When Rb2ZrO3 (rubidium metazirconate) in Cmcm is calculated with r²SCAN, the theoretical band gap E_g is 4.25 eV.